First-principles data

crystal & system & functional & remark & onset of the O K-edge absorption (where the cross-section reaches 0.25 Mb) [eV] & centroid of the O K-edge absorption (over 528 to 548 eV) [eV] & peak energy of the O K-edge absorption (1st of 4 peaks) [eV] & peak energy of the O K-edge absorption (2nd of 4 peaks) [eV] & peak energy of the O K-edge absorption (3rd of 4 peaks) [eV] & peak energy of the O K-edge absorption (4th of 4 peaks) [eV] \\
\hline
InGaZnO$_{4}$ (amorphous) & O atom (neighbours Ga at 1.86 Å (which has 4 O), Ga at 1.88 Å (4 O), In at 2.20 Å (5 O); 2.41 Å from the defect) at an O vacancy (charge +2; the missing O was bonded to 2 Ga and 1 Zn; nearest metals Ga at 1.6 Å, Zn at 1.9 Å, Zn at 2.5 Å, Ga at 2.8 Å and Zn at 3.1 Å), 1 eV broadening, energies calibrated against the measured ZnO peak & r2SCAN with a full core hole & such values missed their lab check; a learned potential made the glass; includes a lasting rearrangement of the glass & 532.10 & 538.52 & 534.0 & 536.7 & 542.6 & 547.0 \\